First-principles data

1. MoTaSe4 in P-6m2: HSE06+D3(BJ) theoretical band gap 0.0 eV
2. TaNi in P4/nmm: PBEsol+DMFT theoretical band gap 0.0 eV
3. Al₃Li₂Sr in P6/mmm: SG4 (remark: without LO-TO splitting) highest zone-center phonon frequency 451 cm⁻¹
4. AlB₂P₃ in P3m1, +1.5% [0001] uniaxial strain: DFT-LDA theoretical band gap 0.0 eV
5. ZrRb₂Cl₂Br₄ in C2/m, -2% [010] uniaxial strain: DD-RSH-CAM theoretical band gap 5.6 eV
6. ZrBiCuS₄ in Imma, under 2 GPa: GGA-PBEsol lowest optical phonon at the zone centre (negative if imaginary) 36.97 cm⁻¹
7. PbSiS₄ in I-4: revPBE0 theoretical smallest direct gap 2.735 eV
8. Sr4Sb2O in I4mm, +2.4% biaxial strain in the (001) plane: r²SCAN lattice constant a 5.094 Å, lattice constant c 17.07 Å, density 4.574 g/cm³, mean distance to the nearest neighbour 2.861 Å, shortest distance from Sr to its first shell of neighbours 2.547 Å, longest distance from Sr to its first shell of neighbours 3.822 Å
9. Ag₅Zn in P4/mmm: r²SCAN resistivity from phonons at 300 K (in the basal plane) 3.392 μΩ cm, resistivity from phonons at 300 K (along c) 3.233 μΩ cm, electron-phonon coupling constant λ 0.219, electrons' mean free path at 300 K 29.40 nm
10. InGa2Al2Sb5 in R3m: optB86b-vdW (remark: doubtful: it includes the strain energy of another functional's geometry) formation energy -0.1 eV per atom
11. Al₂Ga₄N₃P₃ in P3m1: r²SCAN formation energy -0.5 eV per atom
12. PtCaSiGe₂ in I4mm, biaxially strained by +1.2% in the (110) plane: PET-OMat-S (machine-learned potential) energy relative to the unstrained cell 2.113 meV/atom, mean in-plane stress, positive in tension 1.331 GPa